DFT results

Q: What does HSE06 ΔSCF on r2SCAN+rVV10 geometries give for a surface O atom (bonded to Si, and to Hf of the adsorbate; 0.5 Å below the adsorbate-free surface's top heavy atom) beside reacted HfCl4 (split into Cl3Hf (on O) and Cl (on Si)) on non-crystalline SiO$_2$ carrying 4.1 Si-CH$_3$ terminations per nm² of surface (coverage 0.69 per nm²) (remark: its lab check passed, but had no case like this; one small patch, and a learned potential made the glass; other products may be lower)?
A: The E$_B$(O 1s) (adsorbate-free surface E$_{vac}$ = 0, calibrated to one experimental line) is 536.68 eV and the O 1s chemical shift referenced to the substrate's own O 1s line is -0.59 eV.